{"formula": "rhombohedral Sc2SiI2", "sg": "R-3m", "xc": "r2SCAN+rVV10", "atomic volume [Å3/atom]": 28.0}
{"formula": "orthorhombic SrY4Pt4Au intermetallic", "sg": "Cmcm", "xc": "r2SCAN+rVV10", "atomic volume [Å3/atom]": 23.1}